Computed values

At the HSE06@PBE level, a sheet of WMo2S6 (Cm) (1 layer) shows an ionization potential of 6.01 eV.